Calculated properties

| Compound | Space group | Case | Theory | E_vac − E_CBM [eV] |
|---|---|---|---|---|
| monoclinic Na2HOBr | P21/m | (010) face, 5.6 Å thick film | HLE16 | 1.82 |
| rhombohedral SrGeF6 | R-3m | (11-20) face, 10.7 Å thick film | r²SCAN | 3.07 |